Calculated properties

Within HSE06 on r2SCAN geometries, the (0001) Shockley partial with b = 1/3⟨1-100⟩ and 30° character in hexagonal silicon carbide in P63mc (4H polytype, Burgers vector 1/3⟨1-100⟩, line along ⟨11-20⟩, glide plane (0001), core structure: shuffle set, without the glide set's core column, dipole array with cores 17 Å apart) (remark: the same calculation in r2SCAN missed its lab check; the cell has little or no gap, so it may not be converged; the structures' cores lie at unlike spacings) is found to have a mean dislocation core energy difference from the lowest r2SCAN structure, averaged over C and Si cores of 0.947 eV/Å.

polar orthorhombic HfO2 (space group Pca2_1) with 12.5% of the cations replaced by In and 12.5% by Ta (zero stress, single Hf24In4Ta4O64 SQS, single domain, axis 1 ∥ long axis, axis 3 ∥ P (fluorite reference)) was studied in r2SCAN (remark: not checked against measurements), where its piezoelectric strain constant d33 equals -1.9 pm/V, its piezoelectric strain constant d31 equals -7.6 pm/V, its piezoelectric strain constant d32 equals -1.0 pm/V, its piezoelectric strain constant d15 equals -5.2 pm/V, its piezoelectric strain constant d24 equals 6.3 pm/V and its film piezoelectric modulus d33,f under substrate clamping, along c equals -3.91 pm/V.

Within r2SCAN, a metal with a share of the trapped electrons at an O vacancy holding one H (charge -1; with two electrons trapped on metals) in In-Ga-Zn oxide (amorphous, 1:3:2 metal atomic ratio) (remark: such values missed their lab check; a learned potential made the glass; some sites may ionize in a larger cell; some sites aren't minima in HSE06; some sites include a lasting rearrangement of the glass; most sites are probably less stable than at charge +1) is found to have a mean absolute ⁷¹Ga quadrupolar coupling constant C_Q over 14 sites where that atom is Ga of 22.2 MHz, a smallest absolute ⁷¹Ga NQCC (C_Q) across 14 sites where that atom is Ga of 12.8 MHz, an absolute ⁷¹Ga C_Q (highest of 14 sites where that metal is Ga) of 31.5 MHz and a 1σ spread in the absolute ⁷¹Ga quadrupole coupling constant C_Q across 14 sites where the atom is Ga of 6.4 MHz.

Within HSE06 (partly with r2SCAN force constants) + T-matrix and Boltzmann transport, Sn on Hf's site in monoclinic HfO2 in P21/c (charge -2, no free-carrier scattering, 1e20 defects/cm³, averaged over directions) (remark: the same calculation in r2SCAN missed its lab check on dopants that give free carriers; the defect's scattering is probably a little low; the host's anharmonic force constants fit less well than usual) is found to have a reduction in lattice thermal conductivity at 300 K of 17 % and an increase in thermal resistivity at 300 K of 16 m K/kW.

an isolated neutral H–Mn atom pair (lowest-lying state found, measured from the free-atom dissociation limit) was studied in scalar-relativistic MP2 (remark: not checked against measurements), where its interatomic potential at 0.05 Å equals 5047.6 eV, its interatomic potential at 0.07 Å equals 3203.7 eV, its interatomic potential at 0.1 Å equals 1902.6 eV, its interatomic potential at 0.125 Å equals 1346.1 eV, its interatomic potential at 0.15 Å equals 1002.6 eV and its interatomic potential at 0.2 Å equals 608.8 eV.

A lanthanum dopant on a gallium site in β-gallium oxide in C2/m (1 × 10²⁰ charge-neutral defects per cm³ on octahedral gallium sites, a axis longest and b axis shortest) was studied in HSE06 (partly with r2SCAN force constants) + T-matrix and Boltzmann transport (remark: the same calculation in r2SCAN missed its lab check), where its a-axis phonon thermal conductivity at 300 K equals 8.93 W/(m·K), its lattice thermal conductivity along the b axis at 300 K equals 14.3 W/(m·K) and its lattice thermal conductivity κL along c* at 300 K equals 11.6 W/(m·K).

Within PBE0-D3(BJ)/SMD//B3LYP-D4, aqueous-phase, H2PO4⁻-mediated Si–N hydrolysis of the SiN_x cluster model Si(OH)3-N(SiH3)2 (3 additional explicit water molecules, 1 M etchant, associative mechanism) (remark: this method missed its lab check; the change with temperature is unreliable; ωB97M-V's Si-N barriers are far below those from measured etch rates) is found to have a base-10 logarithm of the per-bond Eyring rate in s⁻¹ at 80 °C and an etchant concentration of 1 mol L⁻¹ of -0.9 and a base-10 logarithm of the per-bond Eyring rate in s⁻¹ at 160 °C and an etchant concentration of 1 mol L⁻¹ of -0.3.

Within optB88-vdW on rev-vdW-DF2 geometries, an ordered monolayer of the phosphonic acid C18H39O3P (R-PO(OH)2 → RPO3H* + ½ H2, R = octadecyl) on clean tantalum (110) surface (packing density 4.35 molecules/nm², 1 per supercell) (remark: this kind of calculation missed its lab check; such changes were mostly too negative; noisy by about 0.05 eV) is found to have a work function difference (coated minus uncoated) of -2.43 eV.

Within one-shot HSE06 on r2SCAN+rVV10 orbitals and geometries, a slab model of the monoclinic Hf0.5Zr0.5O2 (111) surface (P21/c, free-standing, 5 cation layers) (alternating Hf/Zr layers, 1 × (3 O → 2 N) substitution per face per 49 Å² cell) (remark: this method missed its lab check; the k-mesh can miss a band edge) is found to have an IP (bulk VBM, higher-vacuum-level side) of 7.33 eV and a bulk-referenced IP of the surface with the lower vacuum energy of 7.24 eV.

the gas-phase dissociation Ru(allyl)(CO) → Ru(CO) + allyl was studied in B2GP-PLYP-D3(BJ)//ωB97X-D3(BJ) (remark: not checked against measurements), where its bond dissociation energy at 0 K equals 3.02 eV.

Within harmonic transition-state theory on r2SCAN+rVV10//rev-vdW-DF2, CCHCHCCCHO* + O* → CCHCHCCCO* + OH* on Mo(111) (remark: the same calculation in rev-vdW-DF2 missed its lab check on barriers) is found to have a log10(kf/s⁻¹) at 200 °C, per site at unit coverages of -0.1, a log10(kf/s⁻¹) at 300 °C, per site at unit coverages of 2.3, a log10(kf/s⁻¹) at 400 °C, per site at unit coverages of 3.9 and a log10 of the reverse rate coefficient in s⁻¹ per surface site at 300 °C, for unit coverages of the reacting species of 4.2.

HfCl4 adsorbed on a full inhibitor layer of benzenethiol (bound by PhSH → C6H5S* + ½ H2; 5.4 per nm²), less one molecule per cell, on pristine Cu(111) (A = 1.48 nm², P = 10 Pa) was studied in transition-state theory on r2SCAN+rVV10 (remark: not checked against measurements; with estimated vibrations), where its base-10 logarithm of the equilibrium fractional coverage of the intact adsorbate at 250 °C, without reactions equals -10.2.

An unsupported Ø 0.44 nm nanowire with [111] axial orientation, made of cubic rhodium aluminide in Pm-3m (Al3Rh3 per period, 6 atoms in total) was studied in r2SCAN (remark: not checked against measurements; magnetic here, unlike the bulk, perhaps spuriously), where its E − E_bulk per atom at 0 K equals 1.882 eV per atom and its excess energy per unit nominal surface area at 0 K equals 2.53 J m⁻².

Within HSE06-D3(BJ)//r2SCAN+rVV10, the reaction Zn* + 2 Cl* + CH3OH(g) → Zn vacancy + ZnCl(OCH3)(g) + HCl(g) at a top Zn atom (originally bonded to 4 Cl) on ZnCl2(100) (δ polymorph) (lateral cell area of 1.82 nm²) (remark: r2SCAN+rVV10 missed its lab check on which materials etch) is found to have an overall reaction energy, normalized per atom removed of 3.72 eV.

wurtzite Al0.67Sc0.33N with B on 8.33% of the cation sites ((0001) film at +3% biaxial strain, one quasi-random Al28Sc16B4N48 cell, single domain) was studied in r2SCAN+rVV10 (remark: functionals disagree widely), where its electronic (clamped-ion) part of the piezoelectric coefficient e33 equals -0.22 C/m2 and its ion-relaxation contribution to e33 equals 3.64 C/m2.

Within r2SCAN+rVV10//rev-vdW-DF2, the elementary step IrCl(CO)* + * → IrCl* + CO* on Ir(111) (remark: the same calculation in rev-vdW-DF2 missed its lab check) is found to have an Ea from the adsorbed reactant of 0.46 eV.

Ga–N scission by 2 HF(aq) in the Ga(OH)2(H2O)-NHGa(OH)2(H2O) cluster representing GaN (reactants plus 3 explicit H2O, preformed etchant complex conc. 1 M, incoming group attaches to the metal first) was studied in PBE0-D3(BJ)/SMD//B3LYP-D4 (remark: this method missed its lab check; rough, as its top isn't a saddle; the metal has fewer neighbors than in many solids, so may react far more easily than its film; the metal may hold too few waters; ωB97M-V's barriers on metals are below measured ones; forms with a further bridge, which can be much lower, were left out), where its largest free energy barrier at 25 °C measured from the reactants or any preceding minimum equals 61.9 kJ/mol and its log10 of the per-bond transition state theory rate in s⁻¹ at 25 °C with 1 M preformed etchant complex equals 1.9.

Within B2GP-PLYP-D3(BJ)//ωB97X-D3(BJ), the gas-phase dissociative electron attachment e⁻ + Hf(EtCp)(NMe2)3 → Hf(EtCp)(NMe2)2⁻ + NMe2 (remark: not checked against measurements) is found to have a thermochemical onset at 0 K of 3.78 eV.

wurtzite Al0.67Sc0.33N doped with 16.7% B on the cation sites ((0001) film, εxx = εyy = -1%, single SQS cell (Al24Sc16B8N48), single ferroelectric domain) was studied in PBEsol (remark: not checked against measurements), where its elastic modulus C11 equals 278 GPa, its elastic modulus C12 equals 152 GPa, its elastic modulus C13 equals 125 GPa, its elastic modulus C33 equals 205 GPa and its elastic modulus C44 equals 85 GPa.

Within rev-vdW-DF2, adsorbed MoF6 on clean NiAl(110) (adsorbed as the whole molecule, 1.08 per square nanometre) (remark: partly dissociated, with a bond stretched by over 18%) is found to have a shortest Mo-Ni bond length between adsorbate and surface of 2.44 angstrom.

an isolated neutral H–N atom pair (lowest-energy state found, separate α and β spatial orbitals) was studied in scalar-relativistic r2SCAN, where its expectation value of S² at a separation of 0.25 Å equals 2.01, its expectation value of S² at a separation of 0.3 Å equals 2.01, its expectation value of S² at a separation of 0.35 Å equals 2.01, its expectation value of S² at a separation of 0.4 Å equals 2.01, its expectation value of S² at a separation of 0.45 Å equals 2.01 and its expectation value of S² at a separation of 0.5 Å equals 2.01.

Within LDA, Ca-substituted m-phase HfO2 (P21/c) with a Ca cation fraction of 3.12% and a compensating O-vacancy fraction of 1.56% (in-plane cell vectors of the polar phase's (111) plane scaled by +2% biaxial strain, own orientation of lowest energy, one special quasi-random Hf31CaO63 cell) (remark: not checked against measurements) is found to have a mean static k value at fixed strain of 18.2, a static εzz at fixed strain, z along the film normal, the long axis at about 55° and the twofold axis at about 55° to z, and z within the obtuse angle of 19.1, a direction-averaged optical permittivity of 5.07, a smallest principal component of the clamped static dielectric tensor of 15.3, an intermediate principal component of the static permittivity tensor (clamped) of 19.3 and a highest principal static relative permittivity at constant strain of 19.8.

vacant O site near the boundary between non-crystalline HfO2 and non-crystalline InGaZnO4 (5.6 Å into the amorphous HfO2 from interface 2, total charge +2, reaction: H in the O vacancy + H on a nearby anion → the vacancy + H2) was studied in HISS + transition-state theory with a kT/h prefactor (remark: one path at one site in one model; the H2 is bound to the site; an end point may not be fully relaxed; may include a change elsewhere in the stack; more than one step, with one saddle converged; the reactants have a lower arrangement; not checked against measurements), where its decadic logarithm of the forward rate constant in 1/s, corrected for zero-point energy, at 125 °C equals 11.0 and its decadic logarithm of the forward rate constant in 1/s, corrected for zero-point energy, at 400 °C equals 12.0.

perovskite SrHfO3 with 1 Mg for Hf and 1 O vacancy in 8 formula units (lowest arrangement found, stress-free, space group P1, pseudocubic axes a ≤ b ≤ c, single domain at 0 K and fixed strain) was studied in LDA (remark: the same calculation in r2SCAN+rVV10 missed its lab check), where its mean static dielectric constant ε0 equals 24.4, its static dielectric constant ε0 in the a direction equals 27.0, its b-axis static k value equals 23.2 and its c-axis static dielectric constant equals 23.1.

orthorhombic titanium disilicide in Cmcm was studied in r2SCAN (remark: not checked against measurements), where its area-normalized bulk ballistic conductance G_bal/A along [100] at 300 K equals 0.362 ×10¹⁵ S/m².

an isolated neutral O–Ar atom pair (lowest-energy state found, separate α and β spatial orbitals) was studied in scalar-relativistic r2SCAN, where its net unpaired electron count at an internuclear distance of 0.8 Å equals 0.00, its net unpaired electron count at an internuclear distance of 0.9 Å equals 0.00, its net unpaired electron count at an internuclear distance of 1 Å equals 0.00, its net unpaired electron count at an internuclear distance of 1.1 Å equals 0.00, its net unpaired electron count at an internuclear distance of 1.2 Å equals 0.00 and its net unpaired electron count at an internuclear distance of 1.3 Å equals 0.00.

Within BEEF-vdW on rev-vdW-DF2 geometries, an ordered monolayer of the amine C10H6F17N (R-NH2 → RNH2*, R = 1H,1H,2H,2H-perfluorodecyl) on TiO2 (anatase, (101) surface, no adsorbates) (packing density 2.58 molecules/nm², 1 per supercell) (remark: not checked against measurements) is found to have a reaction energy per molecule relative to the uncoated surface and gas-phase molecules (negative = favorable) of -1.79 eV.

an isolated pair of neutral K and Se atoms (lowest electronic state found) was studied in scalar-relativistic r2SCAN, where its energy of the next electron configuration found above the lowest at 2.4 Å separation equals 0.29 eV.

A free-standing (11-20) slab, 0.44 nm thick, of hexagonal tantalum nitride in P-6m2 (3 ML thick) was studied in r2SCAN (remark: not checked against measurements; magnetic here, unlike the bulk, perhaps spuriously), where its E − E_bulk per atom at 0 K equals 1.030 eV per atom and its excess energy per unit nominal surface area at 0 K equals 3.37 J m⁻².

Within rev-vdW-DF2, Zn(hfac) adsorbed on Ru(0001) (hfac: hexafluoroacetylacetonate) (remark: this method missed its lab check; some starts fell apart, so it may be short-lived) is found to have a formation energy E_f with respect to solid zinc and gaseous H2O, CH4, HF and H2 of 7.22 eV.

gaseous Mo(CO)(N2) (name: carbonyl(dinitrogen)molybdenum) was studied in CCSD(T)//ωB97X-D3(BJ) (remark: a ground state's spin is unsure), where its first vertical ionization energy equals 6.44 eV.

Within CCSD(T)//ωB97X-D3(BJ), the gas-phase dissociative electron attachment e⁻ + SiF3(NEtMe) → SiF2(NEtMe)⁻ + F (remark: not checked against measurements) is found to have a thermochemical onset at 0 K of 5.26 eV.